Calculated properties

r2SCAN meta-GGA gives the Mn-Rh-Zn compound MnRh$_5$Zn$_6$ [Immm, #71] a root-mean-square Fermi speed ⟨v_F²⟩^(1/2) of 5.62 10⁵ m/s, an a-axis plasma energy ħω_p of 4.51 eV, a plasma frequency along the b axis of 3.97 eV and a c-axis plasma energy ħω_p of 4.19 eV.
r2SCAN meta-GGA predicts that the La-Fe-Al compound LaFeAl$_4$ [Pmma, #51] has a root-mean-square Fermi speed ⟨v_F²⟩^(1/2) of 2.52 10⁵ m/s, an a-axis plasma energy ħω_p of 2.15 eV, a plasma frequency along the b axis of 1.71 eV and a c-axis plasma energy ħω_p of 1.37 eV.
r2SCAN meta-GGA gives Co2Al3 [I4/mmm] a root-mean-square Fermi speed ⟨v_F²⟩^(1/2) of 5.06 10⁵ m/s, an a-axis plasma energy ħω_p of 4.43 eV, a plasma frequency along the b axis of 4.43 eV and a c-axis plasma energy ħω_p of 1.48 eV.
r2SCAN meta-GGA predicts that D019 Co3Pt [P63/mmc] has a root-mean-square Fermi speed ⟨v_F²⟩^(1/2) of 5.59 10⁵ m/s, an a-axis plasma energy ħω_p of 5.38 eV, a plasma frequency along the b axis of 5.38 eV and a c-axis plasma energy ħω_p of 6.27 eV.
r2SCAN meta-GGA gives CsCl-type NiSi a root-mean-square Fermi speed ⟨v_F²⟩^(1/2) of 8.29 10⁵ m/s, an a-axis plasma energy ħω_p of 5.91 eV, a plasma frequency along the b axis of 5.91 eV and a c-axis plasma energy ħω_p of 5.91 eV.
r2SCAN meta-GGA gives the La-Co-Al compound La$_3$Co$_2$Al$_3$ [C2/m, #12] a root-mean-square Fermi speed ⟨v_F²⟩^(1/2) of 3.16 10⁵ m/s, an a-axis plasma energy ħω_p of 2.51 eV, a plasma frequency along the b axis of 1.86 eV and a c-axis plasma energy ħω_p of 2.70 eV.
r2SCAN meta-GGA gives CoIr [P-6m2] a root-mean-square Fermi speed ⟨v_F²⟩^(1/2) of 5.21 10⁵ m/s, an a-axis plasma energy ħω_p of 6.75 eV, a plasma frequency along the b axis of 6.75 eV and a c-axis plasma energy ħω_p of 5.24 eV.
r2SCAN meta-GGA predicts that the Ho-Ir compound HoIr [Pm-3m, #221] has a root-mean-square Fermi speed ⟨v_F²⟩^(1/2) of 6.50 10⁵ m/s, an a-axis plasma energy ħω_p of 3.85 eV, a plasma frequency along the b axis of 3.85 eV and a c-axis plasma energy ħω_p of 3.85 eV.
r2SCAN meta-GGA gives the La-Cu-Al compound La$_2$Cu$_7$Al$_3$ [P2/m, #10] a root-mean-square Fermi speed ⟨v_F²⟩^(1/2) of 5.24 10⁵ m/s, an a-axis plasma energy ħω_p of 3.91 eV, a plasma frequency along the b axis of 4.64 eV and a c-axis plasma energy ħω_p of 4.52 eV.
r2SCAN meta-GGA predicts that the cobalt germanide Co$_2$Ge [Pnma, #62] has a root-mean-square Fermi speed ⟨v_F²⟩^(1/2) of 2.84 10⁵ m/s, an a-axis plasma energy ħω_p of 3.15 eV, a plasma frequency along the b axis of 3.74 eV and a c-axis plasma energy ħω_p of 2.81 eV.
r2SCAN meta-GGA predicts that the Ni-Cu-Al compound NiCuAl [Cmcm, #63] has a root-mean-square Fermi speed ⟨v_F²⟩^(1/2) of 7.85 10⁵ m/s.
r2SCAN meta-GGA predicts that Fe3Ni4Ga [I4/mmm] has a root-mean-square Fermi speed ⟨v_F²⟩^(1/2) of 4.64 10⁵ m/s, an a-axis plasma energy ħω_p of 4.82 eV, a plasma frequency along the b axis of 4.82 eV and a c-axis plasma energy ħω_p of 4.70 eV.
r2SCAN meta-GGA gives the La-Mg-Ni compound La$_2$MgNi$_9$ [R3m, #160] a root-mean-square Fermi speed ⟨v_F²⟩^(1/2) of 1.90 10⁵ m/s, an a-axis plasma energy ħω_p of 2.30 eV, a plasma frequency along the b axis of 2.30 eV and a c-axis plasma energy ħω_p of 1.92 eV.
r2SCAN meta-GGA gives Dy2NiIr [P21/m] a root-mean-square Fermi speed ⟨v_F²⟩^(1/2) of 4.74 10⁵ m/s, an a-axis plasma energy ħω_p of 3.18 eV, a plasma frequency along the b axis of 3.92 eV and a c-axis plasma energy ħω_p of 3.92 eV.
r2SCAN meta-GGA gives LiHf2Al5 [Pbam] a root-mean-square Fermi speed ⟨v_F²⟩^(1/2) of 8.00 10⁵ m/s, an a-axis plasma energy ħω_p of 5.09 eV, a plasma frequency along the b axis of 4.83 eV and a c-axis plasma energy ħω_p of 4.91 eV.
r2SCAN meta-GGA predicts that L21 AlCo$_2$Zr has a root-mean-square Fermi speed ⟨v_F²⟩^(1/2) of 5.92 10⁵ m/s, an a-axis plasma energy ħω_p of 3.96 eV, a plasma frequency along the b axis of 3.96 eV and a c-axis plasma energy ħω_p of 3.96 eV.
r2SCAN meta-GGA predicts that MnCo7 [Im-3m] has a root-mean-square Fermi speed ⟨v_F²⟩^(1/2) of 5.82 10⁵ m/s, an a-axis plasma energy ħω_p of 7.48 eV, a plasma frequency along the b axis of 7.48 eV and a c-axis plasma energy ħω_p of 7.48 eV.
r2SCAN meta-GGA predicts that the calcium nickel silicide CaNi$_2$Si$_2$ [I4/mmm, #139] has a root-mean-square Fermi speed ⟨v_F²⟩^(1/2) of 5.67 10⁵ m/s, an a-axis plasma energy ħω_p of 5.48 eV, a plasma frequency along the b axis of 5.48 eV and a c-axis plasma energy ħω_p of 5.42 eV.
r2SCAN meta-GGA predicts that Co3Al3Si [R-3m] has a root-mean-square Fermi speed ⟨v_F²⟩^(1/2) of 6.28 10⁵ m/s, an a-axis plasma energy ħω_p of 5.49 eV, a plasma frequency along the b axis of 5.49 eV and a c-axis plasma energy ħω_p of 5.37 eV.
r2SCAN meta-GGA gives B19 MoRh a root-mean-square Fermi speed ⟨v_F²⟩^(1/2) of 6.06 10⁵ m/s, an a-axis plasma energy ħω_p of 6.60 eV, a plasma frequency along the b axis of 7.68 eV and a c-axis plasma energy ħω_p of 6.55 eV.
r2SCAN meta-GGA gives Ba2Al7Si [P4mm] a root-mean-square Fermi speed ⟨v_F²⟩^(1/2) of 7.18 10⁵ m/s, an a-axis plasma energy ħω_p of 4.56 eV, a plasma frequency along the b axis of 4.56 eV and a c-axis plasma energy ħω_p of 1.66 eV.
r2SCAN meta-GGA predicts that tau-AlMn has a root-mean-square Fermi speed ⟨v_F²⟩^(1/2) of 5.04 10⁵ m/s.
r2SCAN meta-GGA predicts that Ta4Nb2W3 [I4/mmm] has a root-mean-square Fermi speed ⟨v_F²⟩^(1/2) of 5.84 10⁵ m/s, an a-axis plasma energy ħω_p of 7.72 eV, a plasma frequency along the b axis of 7.72 eV and a c-axis plasma energy ħω_p of 5.83 eV.
r2SCAN meta-GGA gives the manganese cobalt germanide Mn$_6$Co$_5$Ge [Cmmm, #65] a root-mean-square Fermi speed ⟨v_F²⟩^(1/2) of 2.87 10⁵ m/s, an a-axis plasma energy ħω_p of 3.15 eV, a plasma frequency along the b axis of 3.03 eV and a c-axis plasma energy ħω_p of 3.18 eV.